DFT results

HSE06+D3(BJ) predicts that PtNO2F6 [Cmmm] (remark: doubtful: it relaxed to a cell whose proportions differ from the given one's by over 8%) has a frequency of the lowest Γ-point optical mode (negative values denote imaginary frequencies) of -553.5 cm⁻¹.